DFT results

TiSi2(131) surface step SiBr2I(ad) → SiBr2(ad) + I(ad) (Strukturbericht C54, Si/Ti-terminated, cell edges a < b < c) | r²SCAN+rVV10//rev-vdW-DF2 (remark: the same calculation in rev-vdW-DF2 missed its lab check; a reactant or product has no intact minimum) | forward activation barrier from the adsorbed reactant 0.04 eV